Calculated properties

| Crystal | Symmetry | Case | Functional | d_min(Pd–As), q = -3 [Å] | Palladium displacement from the lattice site in the -3 charge state [Å] |
|---|---|---|---|---|---|
| cubic Al3As4In | P-43m, No. 215 | Pd_In defect, chemically ordered alloy | DD-RSH-CAM | 2.44 | 0.01 |